Al$_{2}$NP (space group P$\bar{6}$m2) by PBE+D3(BJ) -> conduction-band effective mass 0.13 m₀